ωB97M-V/SMD//B3LYP-D4 predicts that the second activated complex formed as HF splits the aluminum–oxygen bond of AlCl2(H2O)-OAl(OH)2(H2O) (a cluster mimicking Al2O3) in aqueous solution (3 further explicit waters, etchant at 1 mol/L, a path on which the metal first binds the new group; at this point: Al-O breaks) has a Al-O Wiberg bond order (bond to the leaving group) of 0.09, an intrinsic atomic orbital charge on the central Al of 1.25 e and an intrinsic atomic orbital charge on the leaving O of -0.90 e.

ωB97M-V/SMD//B3LYP-D4 predicts that the fourth transition state in the aqueous cleavage of the Al-O bond of Al(OH)2(H2O)-OSi(OH)3 (a cluster model of a silicate of Al) by H2O2 (keeping its O-O bond) (3 further explicit waters, etchant at 1 mol/L, a path on which the metal first binds the new group; at this point: Al-O breaks) has a Al-O Wiberg bond order (bond to the leaving group) of 0.11.